1. clean monoclinic HfO$_{2}$(001) surface, O atom (in CH3O; bonded to C, and to Hf of the surface; accepting an H bond from O) of reacted MeOH (split into CH3O (on Hf) and H (on O)), coverage = 0.95/nm2: r²SCAN on r²SCAN+rVV10 geometries (remark: the surface is metastable, as it has a lower form; other products may be lower) ground-state q$_{Bader}$(O) -1.24 e, O Bader charge (core-hole state, incl. hole charge) -0.71 e, Bader electrons gained by the adsorbate upon core-hole creation (overestimates the charge transfer) 0.28